Compound & Symmetry & System & Functional & Remark & Fermi-contact hyperfine coupling a for silicon-29 [MHz] & b(²⁹Si) (A∥ = a + 2b) [MHz] \\
\hline
diamond cubic Si & Fd-3m & Co on Si's site, charge -1, spin 1, about Cs symmetry, nucleus: Si with 1 Co at 2.33 Å and 3 Si at 2.34 to 2.37 Å, 2.33 Å from the atom with the most spin & DD-PBE0 on HSE06 geometries & rough, as it's sensitive to the k-mesh; the isotropic part lacks core polarization & 25.1 & 3.01 \\
4H-SiC & - & silicon–carbon divacancy (V(Si)–V(C)), 4H polytype, charge 0, spin 1, on the hexagonal site of Si and the quasi-cubic site of C, about Cs symmetry, nucleus: Si with 4 C at 1.83 to 1.91 Å, 1.83 Å from the atom with the most spin, mean of 2 alike, the highest in isotropic coupling's size of 3 such & DD-PBE0 on HSE06 geometries & the ground state is unsure; the isotropic part lacks core polarization & 11.3 & -0.33 \\